According to r2SCAN meta-GGA, a neutral missing Y atom (v$_{\mathrm{Y}}$) in perovskite LaYO$_3$ (Y-rich) has a formation energy before relaxation of 15.55 eV and a total magnetic moment change ΔM of 1 μB.
At the r2SCAN meta-GGA level, a neutral missing Y atom (v$_{\mathrm{Y}}$) in monoclinic Al7 N8 Y1 (Cm) (Y-rich) shows a formation energy before relaxation of 8.22 eV and a total magnetic moment change ΔM of 3 μB.
According to r2SCAN meta-GGA, a neutral missing Ba atom (v$_{\mathrm{Ba}}$) in triclinic Ba1 Ir1 O5 (P$\bar{1}$) (Ba-rich) has a formation energy before relaxation of 10.20 eV and a total magnetic moment change ΔM of 4 μB.
According to r2SCAN meta-GGA, a neutral missing Gd atom (v$_{\mathrm{Gd}}$) in monoclinic Gd1 O2 (C2/m) (Gd-rich) has a formation energy before relaxation of 14.70 eV and a total magnetic moment change ΔM of 4 μB.
At the r2SCAN meta-GGA level, a neutral missing B atom (v$_{\mathrm{B}}$) in nordenskiöldine (CaSn(BO$_3$)$_2$) (B-rich) shows a formation energy before relaxation of 11.31 eV and a total magnetic moment change ΔM of 1 μB.
According to r2SCAN meta-GGA, a neutral Tm vacancy in TmRe2 (P63/mmc) (Tm-rich) has a formation energy before relaxation of 4.94 eV and a change in total magnetic moment excluding 4f moments of 0.0 μB.
According to r2SCAN meta-GGA, a neutral missing Ca atom (v$_{\mathrm{Ca}}$) in orthorhombic Ca2 In1 (Pnma) (site 4c at 0.03 0.25 0.2, Ca-rich) has a formation energy before relaxation of 2.08 eV.
At the r2SCAN+rVV10 level, a neutral missing Se atom (v$_{\mathrm{Se}}$) in orthorhombic Ba2 Bi1 In1 Se5 (Cmc2$_1$) (site 4a at 0 0.5 0.91, Se-rich) shows a formation energy before relaxation of 3.06 eV and a total magnetic moment change ΔM of 0.0 μB.